Simulation summary

bare InAs(110) surface, reaction GaCl3(g) → GaCl2* + Cl* (dissociative adsorption; GaCl2 goes to the As atom and Cl to the In atom) at two bonded surface atoms (bare In and bare As), 1.57 nm² cell by transition-state theory on ωB97M-V//r2SCAN+rVV10 (remark: r2SCAN+rVV10 missed its lab check on barriers) -> log10[k(400 °C)/s⁻¹], starting from the adsorbed state 6.9, log10[k(550 °C)/s⁻¹], starting from the adsorbed state 8.0, log10[k(700 °C)/s⁻¹], starting from the adsorbed state 8.8
Si-CH$_{3}$-terminated α-cristobalite SiO$_{2}$(101) at 4.9 groups nm⁻², etch step (*O)3Si(CH3) + HF(g) + NH3(g) → (*O)2SiF(CH3) + *OH + NH3(g) (HF breaking the Si-O back bond, with NH3 as the proton's relay), 1.63 nm² cell by HSE06-D3(BJ)//r2SCAN+rVV10 (remark: not checked against measurements) -> E(slab with both reactants co-adsorbed) − E(slab) − ΣE(isolated molecules) -0.97 eV, net energy change from isolated reactants to isolated products 0.14 eV, overall reaction energy at the best site identified (reactants and products both separated) -0.36 eV, reaction energy ΔE$_{r}$ (free reactants to adsorbed products, desorption excluded) -0.04 eV
SiMe2(NMe2)2 adsorbed on fluorinated rutile TiO2(110), with 5.2 terminal F and 5.2 bridging F per nm², coverage 0.87 per nm², intact by RPBE-D3//r2SCAN+rVV10 (remark: not checked against measurements; the gap nearly closes, so it's sensitive to the cell and method; depends on the slab's thickness; the surface is metastable, as it has a lower form) -> adsorption energy E$_{ads}$ (negative = exothermic) -1.26 eV
BaF$_{2}$(111) facet, reaction BaH2* → Ba vacancy + BaH2(g) at a top Ba atom (originally bonded to 7 F), 1.48 nm² cell by r2SCAN+rVV10 (remark: not checked against measurements) -> energy to desorb the etch product 5.83 eV
short-circuited Ta(111)/wurtzite Al$_{0.86}$Sc$_{0.14}$N(0001)/Ta(111) capacitor, 8 cation planes thick, ordered alloy with zigzag chains of the rarer cation, bcc Ta strained to fit the film, abrupt single-domain model by r2SCAN+rVV10 (remark: the same calculation in HSE06 missed its lab check; an electrode reconstructed) -> electron SBH at the interface on the tail side of the polarization vector 1.64 eV, n-type Schottky barrier with polarisation pointing towards the interface 1.58 eV, hole Schottky barrier height with polarization pointing away from the interface 2.12 eV, hole barrier height for polarization directed toward the interface 2.18 eV
C [Fd-3m], As on C's site next to Mg on C's site, charge 0, spin 1/2, about C3v symmetry, nucleus: C with 4 C at 1.54 to 1.57 Å, 3.4 Å from the atom with the most spin, mean of 3 alike by PBEsol on HSE06 geometries -> isotropic ¹³C hyperfine coupling constant 10.7 MHz, b(¹³C) (where A∥ = a + 2b) 0.65 MHz, integrated spin magnetization in the atom's Voronoi volume 0.006 electrons
gas-phase formation of Ti(OH)$_{4}$ and HF from Ti(OH)$_{3}$F and H$_{2}$O by protonolysis by transition-state theory with Eckart tunneling on ωB97M-V//ωB97X-D3(BJ) (remark: this method missed its lab check on rates) -> log10 of the reaction efficiency k/k$_{coll}$ at 100 °C in the high-pressure limit -9.7, log10 of the reaction efficiency k/k$_{coll}$ at 200 °C in the high-pressure limit -8.7, log10 of the reaction efficiency k/k$_{coll}$ at 300 °C in the high-pressure limit -8.0, log10 of the reaction efficiency k/k$_{coll}$ at 400 °C in the high-pressure limit -7.5
amino-functionalized (001) facet of monoclinic-phase HfO$_{2}$, carrying 3.8 NH$_{2}$ bridges and 3.8 OH bridges per nm², O atom (bonded to H and O; accepting an H bond from N, donating an H bond to O) of intact adsorbed H2O2, coverage 0.95 per nm² by r2SCAN ΔSCF on r2SCAN+rVV10 geometries (remark: its lab check passed, but had no case like this; the surface is metastable, as it has a lower form) -> O 1s CLS in the initial-state approximation, relative to the substrate peak 2.28 eV
amorphous In-Zn oxide (In:Zn = 5:1), Zn atom (bonded to 4 O at 1.90 to 2.07 Å), defect-free, quenched sample 3 by LAK on r2SCAN geometries (remark: such values missed their lab check; a learned potential made the glass; the sign means little, as η is near 1) -> ⁶⁷Zn NMR quadrupolar coupling parameter C_Q -18.6 MHz
non-crystalline Ga$_{2}$O$_{3}$, O atom (bonded to 3 Ga; to 4 Ga without the defect; 3.03 Å from the defect) at interstitial H (charge +1; as a hydroxyl; nearest metals Ga at 2.3 Å, Ga at 2.3 Å, Ga at 2.5 Å, Ga at 2.5 Å and Ga at 3.1 Å) by r2SCAN meta-GGA (remark: such values missed their lab check; a learned potential made the glass) -> ¹⁷O QCC (C_Q) -4.28 MHz, EFG asymmetry parameter η 0.80
amorphous In-Ga oxide (In:Ga = 1:1), Ga atom (bonded to 4 O; 2.41 Å from the defect) at interstitial H (charge +1; as a hydroxyl; nearest metals Ga at 2.3 Å, Ga at 2.4 Å, Ga at 2.7 Å, Ga at 2.8 Å and In at 2.9 Å) by r2SCAN meta-GGA (remark: such values missed their lab check; a learned potential made the glass) -> ⁷¹Ga QCC (C_Q) -14.3 MHz, EFG asymmetry parameter η 0.68
reaction Ir(EtCp)(cod)* → Ir(EtCp)* + cod* on Ir(100), cod: 1,5-cyclooctadiene by rev-vdW-DF2 (remark: this method missed its lab check; only an estimate, as no saddle converged) -> activation energy from the adsorbed reactant 3.24 eV, transition-state energy relative to the gas-phase reactant 1.43 eV